Formula, Space group, System, Functional, Remark, Result
monoclinic HfO2, P21/c, "Nb on Hf's site next to Zr on Hf's site, charge 0, spin 1/2, about C1 symmetry, nucleus: Hf with 7 O at 2.05 to 2.24 Å, 3.39 Å from the atom with the most spin", r2SCAN on HSE06 geometries, hardly checked against measurements for such a metal; the isotropic part lacks core polarization, A_iso(¹⁷⁷Hf) 4.79 MHz; ¹⁷⁷Hf anisotropic hyperfine parameter b (A∥ = a + 2b) 0.47 MHz
theta-Al2O3, #12, "nitrogen-gallium pair (N(O)–Ga(Al)), lowest-energy configuration for each charge state", r2SCAN, its two charges lie on unlike sites or axes; not checked against measurements, "transition level ε(0/-1) measured from the VBM 1.86 eV; ∂(ε(0/-1) − E_VBM)/∂P 8 meV/GPa; pressure dependence of the (0/-1) level depth below E_C, d(E_C − E_T)/dP 37 meV/GPa"
wurtzite InN, P63mc, "Y on In's site, neutral, 1e20 defects/cm³, averaged over directions", PBEsol (partly with r2SCAN force constants) + T-matrix and Boltzmann transport, the same calculation in r2SCAN missed its lab check; the host's gap nearly or wholly closes in this functional, κ_lat at room temperature with the defects modeled as pure mass disorder 98.3 W/mK; phonon thermal conductivity at room temperature with defect-induced force-constant changes but no mass difference 91.3 W/mK
F_O defect in a-In-Ga-Zn-O with a cation ratio of In:Ga:Zn = 3:1:1, -, O site originally coordinated by Zn (1.91 Å) and two In (2.02 and 2.03 Å), HISS, a learned potential made the glass; not checked against measurements; one site in one model, "Fermi level, counted upwards from the conduction band minimum, at which the ion takes two electrons and parts into a neutral O vacancy and a distant ion (charge +1) 0.02 eV"
"bilayer MoSSe along the AbA BcB → AbA CaC sliding path (bottom layer S-Mo-Se, top layer Se-Mo-S, read upward)", -, "biaxial strain ε = -2%, site order: bottom to top, uppercase = anion", rev-vdW-DF2, the same calculation in r2SCAN+rVV10 missed its lab check; sensitive to the choice of valence shells, Frenkel–Kontorova soliton width for a shear wall 4.36 nm
decomposition of Si3H8* to SiH3SiHSiH3* + H* over silicon-terminated Mo3Si(110) with preadsorbed fluorine (14.8 atoms/nm²), -, cell cross-section 1.35 nm^2, harmonic transition-state theory on RPBE//rev-vdW-DF2, the surface itself rearranges; counts from the reactant's rearranged layer; may include a further rebuilding of the surface, "log10 of the reactive sticking probability at 300 °C, assuming no blocking by the layer -28.3"
hydroxylated monoclinic ZrO2(-111) surface (4.5 bridging OH/nm²), -, "surface Zr atom (bonded to 6 O, and to S of the adsorbate; 1.6 Å below the adsorbate-free surface's top heavy atom) beside intact adsorbed MeSH, surface coverage 0.75 nm⁻²", HSE06 ΔSCF on r2SCAN+rVV10 geometries, "its lab check passed, but had no case like this; at best metastable, as a reacted form is lower; less sure for a transition metal in a compound", Zr 3d5/2 binding energy shift relative to the substrate peak -0.29 eV
"initially bare cubic TaN(100), then modified (added O: 1.3 per nm²)", -, "recoil ejection of O from the surface, O recoil perpendicular to and away from the surface, outermost site, 1 O–Ta surface bond, cell area 0.77 nm², 0 K", r2SCAN molecular dynamics, not checked against measurements, threshold energy for recoil ejection 9.01 eV; minimum recoil energy for ejection over the removal energy at frozen geometry 1.02
"N(CH3)3/RuAl(110), Al/Ru-terminated surface", -, cell cross-section 1.01 nm^2, rev-vdW-DF2, at best metastable in rev-vdW-DF2, Φ(θ = 3.0 nm⁻²) 2.89 eV; layer-averaged Bader charge of the adsorbates at a surface density of 3.0 nm⁻² -0.01 e; Φ(θ = 3.9 nm⁻²) 2.50 eV; layer-averaged Bader charge of the adsorbates at a surface density of 3.9 nm⁻² -0.04 e
reaction Co(CO)3(NO)* → Co(CO)2(NO)* + CO* on Co/Si-terminated CoSi(100) precovered with 6.8 Cl per nm², -, cell cross-section 1.17 nm^2, harmonic transition-state theory on rev-vdW-DF2, "this method missed its lab check on clean surfaces' barriers; the surface itself rearranges; a bond is so stretched that an adsorbate may be little more than its pieces; the layer rearranges into a higher form than its reference, and a lower one may exist; may be too fast, as any rise to the separated fragments isn't counted", base-10 logarithm of the forward reaction rate constant in s⁻¹ at 200 °C 1.7; base-10 logarithm of the forward reaction rate constant in s⁻¹ at 300 °C 4.0; base-10 logarithm of the forward reaction rate constant in s⁻¹ at 400 °C 5.5
"V- and N-doped o-ZrO2 (Pca2₁), V on 12.5% of cation sites and N on 6.25% of anion sites", -, "zero external stress, one special quasi-random Zr28V4O60N4 cell, domain-wall-free switching with interchange of the spacer and polar layers", HSE06 on r2SCAN+rVV10 geometries, not checked against measurements; the polar phase is strongly distorted; a more distorted form of the stress-free polar phase is lower, ferroelectric switching barrier 23.8 meV per formula unit
extra N atom at an interstitial site near the SiO2/Si3N4 interface, -, "1.7 Å into the amorphous SiO2 from interface 1, bonded to 3 Si at charge +1, bonded to 2 Si at charge -3, Fermi level at the VBM of amorphous Si3N4, against N2 molecules", HISS, one site in one model; includes a wider rearrangement of the stack; the defect moves or rebonds away from this site; not converged with the cell's size; not checked against measurements, E^f (q = +1) 3.95 eV; E^f (q = 0) 4.18 eV